Computed values

1. Pt$_2$Sc$_3$ [P$\bar{3}$m1, No. 164], (10$\bar{1}$0) face, 15.7 Å film: HSE06 hybrid DFT theoretical energy band gap 0.0 eV
2. NbTa$_4$Te$_4$ [I4/m, No. 87]: r2SCAN meta-GGA (remark: doubtful: it relaxed to a cell whose proportions differ from the given one's by over 8%) elastic stiffness c33 127.8 GPa, elastic stiffness c44 34.57 GPa, highest Γ-point phonon frequency of the simulation cell 264.3 cm-1, enthalpy of mixing ΔH$_{mix}$ from the I4/m end members Nb$_5$Te$_4$ and Ta$_5$Te$_4$ 14.51 meV atom⁻¹, Poisson's ratio (Hill) 0.277, polycrystalline P-wave velocity 3.151 km/s
3. Nb$_7$TaAsP$_7$ [P2, No. 3], neutral missing Nb atom (site 5 of 5), 32-atom cell: DFT (PBEsol) average DOS within approximately ±0.4 eV of the Fermi level 0.424 states/eV per atom
4. W$_2$TaTi [F$\bar{4}$3m, No. 216]: AM05 (remark: doubtful: it includes the strain energy of another functional's geometry) heat of formation 0.0 eV/atom
5. MoLa$_2$O$_6$ [P2$_1$/c, No. 14]: HSE06 hybrid DFT cell parameter a 5.583 angstrom, lattice parameter b 6.174 angstrom, lattice constant c 9.275 angstrom
6. Zn$_2$Sc$_2$O$_5$ [P$\bar{3}$m1, No. 164], neutral missing Zn atom, 36-atom cell, from the pure elements: r2SCAN+D3(BJ) defect formation energy 5.5 eV
7. Ir$_8$RhTi$_3$ [P2/m, No. 10]: HSE06 hybrid DFT heat of formation -0.9 eV/atom
8. La2Pt6Zn, (0001) film, about 12 Å thick (on the ordered crystal's own axes): vdW-DF-cx (remark: doubtful) E$_{vac}$ − E$_F$ 5.0 eV
9. Mg2CdZnSe4 [I-42m]: MACE-MPA-0 (machine-learned potential) bulk modulus B$_0$ 46 GPa
10. strontium tungsten oxide (SrWO$_4$) [C2/c, No. 15]: r2SCAN meta-GGA cell parameter a 7.696 angstrom, lattice parameter b 11.94 angstrom, lattice constant c 5.442 angstrom
11. Cr$_3$Zn$_2$O$_8$ [C2/m, No. 12], (1 0 0) face, 9.5 Å film: rMS-RPBEl electron affinity χ 5.1 eV
12. In$_2$Ba$_3$O$_5$Se [P4/mmm, No. 123], P substitutional on Se, 1 in 4: SevenNet-l3i5 (machine-learned potential) energy of substitution 2.6 eV
13. 2H-ScCuO2 [P63/mmc], W substituting for Sc, 1 in 8: DFT (PBEsol) net spin magnetic moment per cell 3.001 μ_B, largest on-site spin moment 1.939 μ_B
14. VMoS$_3$Se [Cm, No. 8]: r2SCAN+D3(BJ) mean spacing of neighbouring layers 6.109 angstrom
15. Cu3Al4 [R-3m], (11-20) surface, 7.0 Å film: DFT (PBEsol) theoretical energy band gap 0.0 eV
16. Al2PSb [R3m], (11-20) surface, 10.3 Å film: HSEsol electron affinity χ 4.4 eV